Calculated properties

## pristine bixbyite In2O3(111) surface, reaction In* + TiF4(g) → [1 Ti in In's place, with 1 F adsorbed]* + InF3(g) at a top In atom (originally bonded to 5 O), 1.78 nm² surface cell
rev-vdW-DF2//r2SCAN+rVV10 results
remark: not checked against measurements
conversion reaction energy: 1.46 eV

## gas-phase reaction MoEt4 → MoEt3 + Et
PBE0-D3(BJ) results
Mo-C internuclear distance to the outgoing ligand in the undissociated reactant: 2.097 Å
total bond order to the leaving ligand (Wiberg-Mayer analysis): 0.90
compliance-based force constant of the bond that breaks: 213 N/m
Bader charge of the leaving ligand in the reactant: -0.39 e
electronic dissociation energy to unrelaxed fragments: 286 kJ mol⁻¹

## NH3 on AlN(0001), top Al atoms three-quarters OH-terminated and one-quarter H2O-terminated, coverage 1.00 per nm², reacted: NH4 (with H from the surface, unbound)
rev-vdW-DF2//r2SCAN+rVV10 results
remark: not checked against measurements; the slab has an unscreened polarization field; the surface is metastable, as it has a lower form; other products may be lower
reactive adsorption energy from the gas (negative if exothermic): -0.82 eV

## amorphous SiO2 with 4.1 OH per nm², reaction [C4H10O3P]* + Mo(CO)6 → [C4H10O3P]Mo(CO)5* + CO at a full inhibitor layer of butylphosphonic acid (bound by BuPO3H2 + OH* → PC4H10O3* + H2O; 3.4 per nm²), 1.45 nm² cell, gas at 10 Pa
transition-state theory on optB88-vdW//r2SCAN+rVV10 results
remark: not checked against measurements; an unconfirmed saddle; one patch of a glass that a learned potential made; the slab has a lower form; with estimated vibrations
Arrhenius activation energy referenced to the adsorbed state at 250 °C: 1.31 eV
log10 of the forward rate constant from the adsorbed state (s⁻¹) at 250 °C: 0.3
log10 of the backward rate constant (s⁻¹) at 250 °C: 11.7
log10 of the fraction of impinging molecules that react at 250 °C: -8.4

## β-Si3N4(0001) surface terminated with 6.0 F and 6.0 NH per nm², ligand transfer F* + BCl3 → Cl* + BFCl2, which hands Cl to a top Si atom (originally bonded to 3 N and 1 F), 1.50 nm² surface cell
ωB97M-V//r2SCAN+rVV10 with a CCSD(T) cluster correction results
remark: r2SCAN+rVV10 missed its lab check on barriers
intrinsic activation energy (relative to the adsorbed reactant): 1.71 eV
TS energy relative to separated reactants: 1.31 eV
barrier for the reverse step, starting from the adsorbed products: 1.55 eV
effective activation energy Ea,eff (largest uphill climb from any state to a later one, desorption included): 1.71 eV

## bare Cu(111), reaction MoO2Br2 → MoO2Br* + Br*, 0.88 nm² cell
rev-vdW-DF2//r2SCAN+rVV10 results
remark: not checked against measurements
final-state energy with products adsorbed, relative to reactants at infinite separation: -1.50 eV

## bare W(100), one impact of a neutral 8 eV He atom, incident along the normal, on a line that passes 0.46 Å from W at the top and 1.80 Å from W 1.5 Å below the top, slab at 0 K
r2SCAN molecular dynamics results
remark: not checked against measurements; one trajectory, not a mean
number of broken bonds remaining in the slab: 0.00

## BH3 + I → BH2 + HI reaction with all species adsorbed on Mo(321)
harmonic transition-state theory on RPBE//rev-vdW-DF2 results
log₁₀(k1/s⁻¹), forward step, per site with θ = 1 for each adsorbed reactant, T = 200 °C: -12.5
log₁₀(k1/s⁻¹), forward step, per site with θ = 1 for each adsorbed reactant, T = 300 °C: -7.8
log₁₀(k1/s⁻¹), forward step, per site with θ = 1 for each adsorbed reactant, T = 400 °C: -4.6
log10(k_rev/s⁻¹) at 300 °C, per site at unit coverages: 6.7

## fluorinated β-Ga2O3 (010) surface with an F coverage of 11.6 nm⁻², reaction Ga(HCOO)3* → Ga vacancy + Ga(HCOO)3(g) at a top Ga atom (originally bonded to 3 F and 2 O), 1.37 nm² surface cell
RPBE//r2SCAN+rVV10 results
remark: not checked against measurements; a state may be metastable; the surface is metastable, as it has a lower form
E_des of the etch product: 1.91 eV

## a-InGaZnO4 at a low density of 4.75 g/cm³, Ga atom (neighbours O at 1.83, 1.85, 1.85 and 1.85 Å; nearest metal Zn at 2.89 Å), pristine structure from quench run 2
r2SCAN results
remark: not checked against measurements; a learned potential made the glass
initial-state Ga 1s binding energy relative to the average for gallium in the defect-free film: -0.12 eV

## the gas-phase reaction HfCpCl3 + cyclo[NHSiH2NHSiH2] → Hf(cyclo[NSiH2NHSiH2])CpCl2 + HCl, second reactant: a molecular model of a silazane ring of two Si; surface modeled: silicon nitride
PBE0-D3(BJ)//ωB97X-D3(BJ) results
remark: not checked against measurements; a structure keeps a stray imaginary mode
ΔH_rxn at 298 K: 56.0 kJ mol⁻¹

## Zr4Al3 (space group P6/mmm), J ∥ [0001] on (11-20), single crystal, Fuchs-Sondheimer-type diffuse surfaces with p = 0
r2SCAN + a Boltzmann size-effect model results
remark: not checked against measurements; its bulk resistivity comes from a calculation that missed its lab check
resistivity at 295 K for a film thickness of 5 nm: 18.1 uOhm cm
resistivity at 295 K for a film thickness of 10 nm: 16.5 uOhm cm
resistivity at 295 K for a film thickness of 20 nm: 15.6 uOhm cm

## In-Zn-O in the amorphous phase (In:Zn at. ratio 1:1), O atom (bonded to 4 In; to 3 In without the defect; 2.94 Å from the defect) at interstitial H (charge -1; as a hydroxyl; nearest metals In at 2.6 Å, In at 2.7 Å, In at 2.7 Å, Zn at 2.9 Å and Zn at 3.1 Å)
LAK on r2SCAN geometries results
remark: such values missed their lab check; a learned potential made the glass; metals trap two of the electrons, and in HSE06 such forms are almost never as stable as charge +1; includes a lasting rearrangement of the glass
oxygen-17 quadrupolar coupling C_Q: -2.45 MHz

## threefold-coordinated Ga atom with one dangling bond and three N neighbours, near the interface between Si3N4 and the polar faces of Al0.25Ga0.75N, 0.6 Å into the Al0.25Ga0.75N from interface 1, the metal face, (0001), of Al0.25Ga0.75N against Si3N4, Fermi level at the VBM of Al0.25Ga0.75N, against H2 molecules
HSE06 results
remark: one site in one model; the defect moves or rebonds away from this site; not checked against measurements
formation energy starting from the H-saturated site, charge state q = -1: 3.65 eV

## a 5-atom W cluster on monolayer MoTe2, lowest form found, unreacted with the surface
r2SCAN+rVV10 results
remark: this method missed its lab check; rests on an intact structure that is metastable against reacting with the surface
ΔE of fission into supported clusters of size 3 and 2: 6.28 eV

## In + W system (two neutral atoms in free space), lowest state found, E(AB) − E(A) − E(B)
scalar-relativistic CCSD(T) results
remark: not checked against measurements
interaction energy at a separation of 0.45 Å: 5555.4 eV
interaction energy at a separation of 0.9 Å: 435.4 eV
interaction energy at a separation of 1 Å: 272.9 eV